Formula; Symmetry; Case; Functional; Remark; Result
CdHfF₆; #123; (001) biaxial strain, ε = -2.25%; LDA; -; "energy relative to the unstrained structure 17.25 meV/atom; average of the two in-plane principal stresses (tension taken as positive) -6.863 GPa"
W₃MoO₁₂; #107; (110) biaxial strain, ε = -2%; r2SCAN; -; "energy relative to the unstrained structure 9.156 meV/atom; average of the two in-plane principal stresses (tension taken as positive) -5.170 GPa"
InAl₃PAs₃; #25; uniaxially strained by -1.6% along [001]; r2SCAN; -; "energy relative to the unstrained structure 1.370 meV/atom; uniaxial stress σ (positive in tension) -1.139 GPa"
Ru₃Co₂; #139; uniaxially strained by +1.2% along [001]; PET-OMat-S (machine-learned potential); -; "energy relative to the unstrained structure 1.222 meV/atom; uniaxial stress σ (positive in tension) 2.495 GPa"
rock-salt rubidium fluoride; -; uniaxially strained by +2% along [001]; PBEsol+D3(BJ); -; "energy relative to the unstrained structure 1.565 meV/atom; uniaxial stress σ (positive in tension) 1.217 GPa"
Ti₂NbCo₆Ni₃; #160; (112̄0) biaxial strain, ε = +1%; PET-OMat-S (machine-learned potential); -; "energy relative to the unstrained structure 2.557 meV/atom; average of the two in-plane principal stresses (tension taken as positive) 3.422 GPa"
BTO; #38; applied [001]–[010] shear of +1.8%; rigid-ion Morse (force field); doubtful; "energy relative to the unstrained structure 0.628 meV/atom; tangential stress 0.872 GPa"
Ag₂Cu₂Al; #44; uniaxially strained by -2% along [100]; PBEsol; doubtful; energy relative to the unstrained structure 0.739 meV/atom
Ti6C3S2; C2/m; +2% biaxial strain in the (100) plane, other dimensions held; MACE-MPA-0 (machine-learned potential); -; "energy relative to the unstrained structure 9.706 meV/atom; average of the two in-plane principal stresses (tension taken as positive) 5.615 GPa"
AgInGa₅; #123; ε_biax = +2.4% in the (110) plane, all other strains zero; HSEsol+SOC; doubtful; energy relative to the unstrained structure 6.956 meV/atom
indium β-alumina (InAl₁₁O₁₇); -; (101̄0) biaxial strain, ε = +1%; r2SCAN; -; "energy relative to the unstrained structure 2.180 meV/atom; average of the two in-plane principal stresses (tension taken as positive) 3.221 GPa"
RbGaHf₂O₆; #123; (110) biaxial strain, ε = +1.5%; MACE-MPA-0+D3(BJ) (machine-learned potential); -; "energy relative to the unstrained structure 5.836 meV/atom; average of the two in-plane principal stresses (tension taken as positive) 4.133 GPa"
CdCN2; R-3m; -0.8% biaxial strain in the (0001) plane; vdW-DF-cx; -; "energy relative to the unstrained structure 0.699 meV/atom; average of the two in-plane principal stresses (tension taken as positive) -1.104 GPa"
wurtzite germanium carbide; #186; (0001) biaxial strain, ε = -0.75%; PET-OMat-S (machine-learned potential); -; "energy relative to the unstrained structure 1.931 meV/atom; average of the two in-plane principal stresses (tension taken as positive) -3.421 GPa"
ZrSnSSe3; -; sheet, +2% uniaxial strain in its plane, at right angles to a shortest lattice vector, other dimensions held; r2SCAN; -; "energy relative to the unstrained structure 0.685 meV/atom; uniaxial stress (tension positive) 0.388 N/m"
indium disilicate; #12; uniaxially strained by +1.6% along [001]; PET-OMAD-S (machine-learned potential); -; "energy relative to the unstrained structure 1.301 meV/atom; uniaxial stress σ (positive in tension) 2.220 GPa"
cristobalite-type germania; #92; uniaxially strained by -2% along [100]; PBEsol; -; "energy relative to the unstrained structure 0.845 meV/atom; uniaxial stress σ (positive in tension) -0.813 GPa"
In₅CN₄; #87; ε_biax = +2.25% in the (110) plane, all other strains zero; GFN1-xTB (tight binding); -; "energy relative to the unstrained structure 12.87 meV/atom; average of the two in-plane principal stresses (tension taken as positive) 5.936 GPa"
In₄GaAlN₆; #143; applied [112̄0]–[11̄00] shear of +3%; GFN1-xTB (tight binding); -; "energy relative to the unstrained structure 1.385 meV/atom; tangential stress 1.055 GPa"
Nb₄V₂Mo₃; #164; (0001) biaxial strain, ε = +2%; r2SCAN; doubtful; energy relative to the unstrained structure 9.206 meV/atom
Pb₃SnSe₃Te; #38; (001) biaxial strain, ε = -2%; WC; -; "energy relative to the unstrained structure 7.849 meV/atom; average of the two in-plane principal stresses (tension taken as positive) -2.187 GPa"
orthorhombic lanthanum titanium trioxide; -; applied [010]–[001] shear of +2.25%; MACE-MPA-0 (machine-learned potential); -; "energy relative to the unstrained structure 1.266 meV/atom; tangential stress 1.441 GPa"
SrPbHf₂O₆; #44; (100) biaxial strain, ε = +1.5%; MACE-MPA-0 (machine-learned potential); -; "energy relative to the unstrained structure 6.040 meV/atom; average of the two in-plane principal stresses (tension taken as positive) 4.451 GPa"
Ag2ZnSiS4; I-4; -4.5% biaxial strain in the (001) plane, other dimensions held; PBEsol; -; "energy relative to the unstrained structure 47.86 meV/atom; average of the two in-plane principal stresses (tension taken as positive) -9.262 GPa"
C₁₀H₂₄P₂O₄; #12; uniaxially strained by -2% along [001]; r2SCAN+D3(BJ); -; "energy relative to the unstrained structure 0.185 meV/atom; uniaxial stress σ (positive in tension) 0.058 GPa"
Al₅Ga₃N₈; #21; +1.5% [100] uniaxial strain, lateral dimensions fixed; PET-MAD-S 1.6 (machine-learned potential); -; "energy relative to the unstrained structure 3.343 meV/atom; uniaxial stress σ (positive in tension) 8.145 GPa"
MgGeO3; Pbca; -1.5% biaxial strain in the (001) plane; r2SCAN; -; "energy relative to the unstrained structure 3.678 meV/atom; average of the two in-plane principal stresses (tension taken as positive) -3.523 GPa"
silver hydrogen fluoride; #194; (0001) biaxial strain, ε = +1.6%; MACE-MPA-0 (machine-learned potential); -; "energy relative to the unstrained structure 0.581 meV/atom; average of the two in-plane principal stresses (tension taken as positive) 0.390 GPa"
RuPt₂NiAl₄; #65; (010) biaxial strain, ε = -2%; PET-OMat-S (machine-learned potential); -; "energy relative to the unstrained structure 5.554 meV/atom; average of the two in-plane principal stresses (tension taken as positive) -3.386 GPa"
gallium(III) phosphide; #166; applied [112̄0]–[11̄00] shear of +3%; GFN1-xTB (tight binding); -; "energy relative to the unstrained structure 1.988 meV/atom; tangential stress 0.922 GPa"
In5GaSb5As; P3m1; -0.75% biaxial strain in the (0001) plane; N12; -; "energy relative to the unstrained structure 1.166 meV/atom; average of the two in-plane principal stresses (tension taken as positive) -0.725 GPa"
MgSc₂GeN₄; #121; uniaxially strained by -0.5% along [100]; MACE-MPA-0 (machine-learned potential); -; "energy relative to the unstrained structure 0.078 meV/atom; uniaxial stress σ (positive in tension) -0.391 GPa"